Computed values

crystal  symmetry  case  theory  remark  result
RhCo  #166  (10-10)-oriented surface, film 5.3 angstroms in thickness  GGA-PBE  -  density of states N(E) averaged over approximately EF ± 0.2 eV 1.531 states/eV per atom; spin polarization near EF -36.00 %; maximum local spin moment 2.009 Bohr magnetons
CuSe2  Pnnm  (110) surface, 7.9 Å film  GGA-PBEsol  -  density of states N(E) averaged over approximately EF ± 0.2 eV 0.504 states/eV per atom
CaGa₂  -  (10-10)-oriented film, thickness: approx. 8 Å  PBEsol+D3(BJ)  doubtful  density of states N(E) averaged over approximately EF ± 0.2 eV 0.730 states/eV per atom
PdNiGe₂  #11  (010)-oriented surface, film 7.1 angstroms in thickness  GGA-PBEsol  -  density of states N(E) averaged over approximately EF ± 0.2 eV 0.480 states/eV per atom